DFT results

a-SiO$_2$ on a-InGaZnO$_4$ (model 2), In atom (bonded to 6 O at 2.07 to 2.38 Å; 3.4 Å from the defect's centre; 0.1 Å into the amorphous InGaZnO4 from the interface) at an O vacancy with added H and F (charge +2; 0.9 Å into the amorphous InGaZnO4 from the interface) in a stack by r2SCAN ΔSCF on HSE06 geometries (remark: atoms' shifts narrowly missed their lab check; one small model of the interface) → core-level shift (CLS) of In 3d from its mean binding energy inside the pristine (defect-free) amorphous InGaZnO$_4$ 0.75 eV
amorphous Al2O3 on amorphous InGaZnO4, In atom (bonded to 4 O at 2.11 to 2.21 Å; 2.6 Å from the defect's centre; 0.4 Å into the amorphous Al2O3 from the interface) at an O vacancy with added 2 F (charge 0; 2.3 Å into the amorphous Al2O3 from the interface) in a stack by PBEsol ΔSCF on HSE06 geometries (remark: atoms' shifts narrowly missed their lab check; one small model of the interface) → In 3d core-level shift relative to the same atom in the defect-free structure 0.46 eV, initial-state In 3d binding energy shift relative to the same atom in the defect-free structure 0.53 eV, final-state contribution to the In 3d core-level shift relative to the same atom without the defect -0.07 eV
amorphous In-Ga-Zn oxide (In:Ga:Zn = 4:2:3), In atom (with a share of the trapped electrons; neighbours O at 2.18, 2.19, 2.20 and 2.30 Å; nearest metal In at 3.03 Å; 1.41 Å from the defect) at an O vacancy with one H 3.4 Å away (charge -1; as H on metal; the missing O was bonded to 1 In, 1 Ga and 2 Zn; the metals nearest to the vacant site are In at 1.4 Å, In at 2.1 Å, In at 2.1 Å, Zn at 3.0 Å and Ga at 3.4 Å) by HSE06 ΔSCF on r2SCAN geometries (remark: not checked against measurements; a learned potential made the glass; metals trap two of the electrons, and in HSE06 such forms are almost never as stable as charge +1; without the cell's charged background, about 0.2 eV higher per unit of positive charge) → core-electron binding energy shift ΔCEBE of In 3d from the In mean in the defect-free film -0.43 eV
amorphous In-Ga-Zn oxide (In:Ga:Zn = 3:1:1), In atom (with a share of the trapped electrons; neighbours O at 2.14, 2.18, 2.22 and 2.23 Å; nearest metal Ga at 2.60 Å; 2.26 Å from the defect) at an O vacancy holding one H (charge -1; as H on metal; the missing O was bonded to 3 In and 1 Zn; nearest metals In at 2.0 Å, Zn at 2.2 Å, In at 2.3 Å, In at 2.3 Å and Ga at 3.0 Å) by LAK ΔSCF on r2SCAN geometries (remark: not checked against measurements; a learned potential made the glass; it may ionize in a larger cell; metals trap two of the electrons, and in HSE06 such forms are almost never as stable as charge +1; includes a lasting rearrangement of the glass; without the cell's charged background, about 0.2 eV higher per unit of positive charge) → core-electron binding energy shift ΔCEBE of In 3d from the In mean in the defect-free film -0.70 eV